Crystal & Space group & System & Functional & Remark & Result \\
\hline
breakdown of CH$_2$CN already adsorbed on Al/Co-terminated CoAl(110) into CH$_2$* and CN* & - & - & rev-vdW-DF2 & this method missed its lab check & activation barrier from the adsorbed reactant 1.08 eV \\
*CCHCHCHCHC + *O → *CCHCHCCHC + *OH on Ru(0001) & - & - & harmonic transition-state theory on RPBE//rev-vdW-DF2 & - & log10 of the forward rate constant in s⁻¹ (200 °C, per site at unit coverages) 0.0; log10 of the forward rate constant in s⁻¹ (300 °C, per site at unit coverages) 2.4; log10 of the forward rate constant in s⁻¹ (400 °C, per site at unit coverages) 4.2; log10 of the backward rate constant in s⁻¹ (300 °C, per site at unit coverages) 5.4 \\
inward diffusion of H at the Al/Rh-terminated RhAl(110) surface & - & 1.3 H atoms/nm², from its most stable site on the surface to that up to 2.15 Å deep & rev-vdW-DF2 & not checked against measurements & overall barrier (without zero-point energy) 1.20 eV; zero-point correction to the barrier 0.01 eV; rate prefactor (300 °C) 7.8e+12 s⁻¹ \\
CrB-type YGe & Cmcm & r2SCAN structure, axes c < a < b & LAK & - & mean Fermi velocity 5.80 ×10⁵ m/s \\